When atomic fluorine adsorbed on rhodium (111) with fluorine preadsorbed at 11.9 atoms/nm² (1.01 nm² cell) is calculated with RPBE//rev-vdW-DF2 (remark: the same calculation in rev-vdW-DF2 missed its lab check on clean surfaces), the surface binding energy of the adsorbate, E_b (negative if bound) is -1.48 eV and the ΔE_ads relative to the clean surface (positive = weaker adsorption) is 1.75 eV.
When a C atom (in C4H12NO3Si; bonded to H, N, O and C) of the adsorbed product of the step O-SiH2(NEt2)* + O3 → O-SiH2(NEtCHMe-OOOH)* (earlier: SiH2(NEt2)2 binds at O-H and loses NEt2 as HNEt2) on (101) face of alpha-cristobalite SiO2 carrying 4.9 hydroxyls per square nanometre as single silanols (coverage 0.61 per nm²) is calculated with r2SCAN ΔSCF on r2SCAN+rVV10 geometries (remark: not checked against measurements; the product may have lower forms), the C 1s binding energy shift relative to gas-phase SiH2[N(C2H5)2]2 (C bonded to 2 H, N and C) is 1.90 eV, the initial-state part of the C 1s shift (relative to C bonded to 2 H, N and C in gaseous SiH2(NEt2)2) is 2.58 eV and the final-state (screening) part of the C 1s shift (relative to C bonded to 2 H, N and C in gaseous SiH2(NEt2)2) is -0.68 eV.
We ran r2SCAN+rVV10 on the band of the bend of OH bonded to Ge (the higher in wavenumber of 2 such; one mode per cell) at the reacting site after the step O-H* + Hf(NEtMe)4 → O-Hf(NEtMe)3* + HNEtMe on OH/H-terminated Ge(100)-(2×1) (one of each per dimer, all OH on the same side of the dimer row) (1.3 nm² cell) (remark: the product may have lower forms) and found that its ω_harm is 1091 cm-1.
We ran harmonic transition-state theory on RPBE//rev-vdW-DF2 on Co(CH2CHCH2)(CO)3(ads) → Co(CH2CHCH)(CO)3(ads) + H(ads) on Si-terminated CoSi2(111) at an H precoverage of 8.1 nm⁻² (1.49 nm² cell) (remark: the layer has a lower arrangement that the search missed; the barrier may be far too high, as the path may not begin at the reactant's lowest pose; may be too fast, as any rise to the separated fragments isn't counted; the reactant is unbound in this method, so this means little) and found that its lg(k_fwd/s⁻¹) at 200 °C is 6.2, its lg(k_fwd/s⁻¹) at 300 °C is 7.6 and its lg(k_fwd/s⁻¹) at 400 °C is 8.5.